Calculated properties

TiN(100) (bare) vs. a-Si3N4 (NH2: 4.3 nm⁻², NH: 4.3 nm⁻²), initial uptake of bis(ethylcyclopentadienyl)ruthenium after the inhibitor trimethoxy(propyl)silane (100 Pa; a layer with a one-molecule gap in each cell wherever it stays), precursor at 10 Pa
functional: transition-state theory on rev-vdW-DF2//r2SCAN+rVV10 (no better than guessing on published processes)
remark: this method missed its lab check on sticking probabilities; first steps on ideal surfaces, not a film's selectivity; one patch of a glass that a learned potential made; the limits are for a further step that takes 1 s or no time; the slab has a lower form; this approach missed its lab check on selectivity
lower bound on log₁₀(r_TiN(100)/r_Si3N4) at 150 °C: 14.8
lower bound on log₁₀(r_TiN(100)/r_Si3N4) at 250 °C: 12.1
lower bound on log₁₀(r_TiN(100)/r_Si3N4) at 350 °C: 10.2
upper limit of the base-10 logarithm of the uptake rate on TiN(100) relative to Si3N4 at 150 °C: 18.7
upper limit of the base-10 logarithm of the uptake rate on TiN(100) relative to Si3N4 at 250 °C: 15.2
upper limit of the base-10 logarithm of the uptake rate on TiN(100) relative to Si3N4 at 350 °C: 12.9